Computed values

HSE predicts that the (001) surface of kyanite (Al2SiO5) (P-1) (ending in 2 O over Al and O, from the bulk band edges) has an electron affinity (EA) of 1.25 eV.

HSE predicts that the (100) Sr₃AlHO₄ surface (I4/mcm, No. 140) (terminated by Sr over 2 O, from the bulk band edges) has an electron affinity (EA) of -1.33 eV.

r2SCAN+rVV10 predicts that the (100) Sr₂Ca₂SbAsO surface (I4mm, No. 107) (terminated by Sr₂Ca₂SbAsO over Sr₂Ca₂SbAsO, from the bulk band edges) has an electron affinity (EA) of 2.42 eV.

HSE predicts that the (110) sodalite-type Mg₄P₆N₁₂S surface (terminated by a half-occupied layer of P over 2 N, from the bulk band edges) has an electron affinity (EA) of 1.32 eV.

HSE predicts that the (130) BiCuSF₂ surface (Cmcm, No. 63) (terminated by S over Bi, from the bulk band edges) has an electron affinity (EA) of 3.41 eV.

HSE predicts that the (110) CuCd₂GaSe₄ surface (I-42m, No. 121) (terminated by CuGaSe₂ over Cd₂Se₂, from the bulk band edges) has an electron affinity (EA) of 4.55 eV.

HSE gives the (201) surface of Gd2Mo3O12 (P-421m) (ending in O (out of 3 O) over O, O, Gd, 2 O (out of 3 O) and O, from the bulk band edges) an electron affinity (EA) of 3.72 eV.

r2SCAN+U gives the (10-1) surface plane of piemontite (Ca₂MnAl₂Si₃O₁₂(OH)) (terminated by a half-occupied layer of Al over O, from the bulk band edges) an electron affinity (EA) of 4.22 eV.

r2SCAN+rVV10 predicts that the (001) Tm(OH)₂Cl surface (P2₁/m, No. 11) (terminated by Cl over H, from the bulk band edges) (remark: 4f levels left out) has an electron affinity (EA) of 2.40 eV.

r²SCAN predicts that the (100) surface of Ba2HfSnO6 (Fm-3m) (ending in HfSnO4 over Ba2O2, from the bulk band edges) has an electron affinity (EA) of 1.20 eV.

HSE gives the (0001) In₂TeSe surface (P-6m2, No. 187) (terminated by Se over In, from the bulk band edges) an electron affinity (EA) of 4.68 eV.

HSE gives the (10-10) surface of Na2OsO4 (P-62m) (ending in O over O and NaOs, from the bulk band edges) an electron affinity (EA) of 4.92 eV.